First-principles data

compound & symmetry & functional & strongest infrared line [cm-1] & strongest infrared line's intensity [km/mol] & total infrared intensity [km/mol] & highest polar longitudinal frequency [cm-1] \\
\hline
triclinic barium copper chromium fluoride Ba2Cu2CrF12 & P-1, triclinic & PBEsol+U & 598 & 690 & 4656 & 668 \\
orthorhombic Sc3AsO7 & C2221, orthorhombic & r²SCAN & 424 & 1070 & 11339 & 873 \\
rhombohedral BaGe(BO3)2 & R-3, rhombohedral & r²SCAN & 1239 & 5460 & 8496 & 1390 \\
monoclinic magnesium zinc oxide Mg3ZnO4 & Cm, monoclinic & r²SCAN & 445 & 828 & 4055 & 702 \\
hexagonal lithium cobalt oxide Li8CoO6 & P63cm, hexagonal & r2SCAN+U and HSE06 & 509 & 1145 & 7161 & 762 \\
CdAl4O7 & C2/c & r²SCAN & 759 & 1257 & 7801 & 988 \\
α-calcium zinc phosphate & - & r²SCAN & 1014 & 1157 & 7880 & 1196 \\
tetragonal Sr3Sc2O5Se & P4/mmm, tetragonal & r²SCAN & 316 & 3032 & 10003 & 811 \\
InGaO3 & R-3 & r²SCAN & 435 & 1447 & 3552 & 646 \\
orthorhombic calcium gallium arsenide Ca3GaAs3 & Pnma, orthorhombic & r²SCAN & 182 & 702 & 2553 & 267 \\
tetragonal beryllium zinc tin arsenide BeZnSn2As4 & I-4, tetragonal & r²SCAN & 451 & 510 & 1554 & 502 \\
trigonal sodium hexafluorotitanate & P321, trigonal & r²SCAN & 554 & 1320 & 2727 & 679 \\
PbSb2O6-type CaSb2O6 & P-31m & r²SCAN & 524 & 2445 & 5615 & 707 \\
Ta(NH3)3F5 & P21/c & r2SCAN+rVV10 and r2SCAN & 3492 & 603 & 6075 & 3534 \\
monoclinic calcium molybdenum oxide Ca3MoO6 & P21/c, monoclinic & r²SCAN & 526 & 1334 & 11900 & 750 \\
scheelite-type CaZnF4 & - & r²SCAN & 418 & 415 & 1446 & 523 \\
orthorhombic barium silver copper sulfide BaAgCuS2 & Cmme, orthorhombic & r²SCAN & 110 & 383 & 1277 & 385 \\
monoclinic MgCrP2O7 & C2, monoclinic & r2SCAN+U and HSE06 & 1053 & 1766 & 8216 & 1259 \\
orthorhombic lead telluride PbTe2 & Pnnm, orthorhombic & r2SCAN+rVV10 and r2SCAN & 70 & 148 & 508 & 106 \\
orthorhombic thallium manganese chloride & Pnma, orthorhombic & r2SCAN+U+rVV10 and HSE06 & 177 & 187 & 890 & 278 \\
Ba2HfOS3 & Immm & r²SCAN & 356 & 1702 & 5868 & 524 \\
monoclinic Li3Zn2SbO6 & C2/m, monoclinic & r²SCAN & 324 & 1485 & 7254 & 682 \\
In3AlO6 & R-3 & r²SCAN & 445 & 2043 & 7021 & 685 \\
K5V3F14 & Cccm & r2SCAN+U and HSE06 & 490 & 776 & 5660 & 615 \\